DFT results

formula  symmetry  system  theory  remark  result
non-crystalline Al$_{2}$O$_{3}$ carrying 7.2 OH per nm² of surface  -  surface Al atom (bonded to 5 O, and to F of the adsorbate; 2.0 Å below the adsorbate-free surface's top heavy atom) beside intact adsorbed SiMe3F, coverage 0.90 × 10¹⁴ cm⁻²  r²SCAN on r²SCAN+rVV10 geometries  one small patch, and a learned potential made the glass; the surface is metastable, as it has a lower form  ground-state partial charge on Al from Bader analysis 2.53 e; final-state partial charge on Al from Bader analysis, including the charge of the core hole 2.99 e
wurtzite aluminium nitride  P6$_{3}$mc  substitutional Ir on the Al site, charge +2, atom: Al with 4 N at 1.86 to 1.95 Å, 3.0 Å from the defect  r²SCAN  -  ground-state q$_{Bader}$(Al) 2.40 e; defect-induced change in the Bader charge on aluminum 0.00 e